First-principles data

r2SCAN+rVV10 run on hydroxylated α-Al2O3(0001) (15.3 bridging OH/nm²), surface O atom (bonded to 2 Al, and to Al of the adsorbate; accepting an H bond from O; level with the adsorbate-free surface's top heavy atom) beside the adsorbed product of the step O-AlMe(OiPr)* + H2O2 → O-Al(OMe)(OiPr)* + H2O (earlier: AlMe2(OiPr) monomer binds at O-H and loses Me as CH4), coverage 0.73 per nm² (remark: the product may have lower forms) finished: minimum bond distance r_min(O–Al) = 1.80 Å, longest O–Al bond length = 1.90 Å, O(surface)-Al(adsorbate) bond distance = 1.77 Å, H···A hydrogen-bond length (accepted from O) = 2.21 Å